First-principles data

According to GGA-PBE, the (110) surface of MnFeNi2 (P4mm) (3.5 Å film) has a WF of 4.54 eV.

At the GGA-PBEsol level, ordered In0.5Al0.5N (Cm) shows a lattice parameter a of 12.12 Å, a b-axis length of 3.307 Å, a unit-cell edge length c of 5.771 Å and a conventional-cell β of 117.7 deg.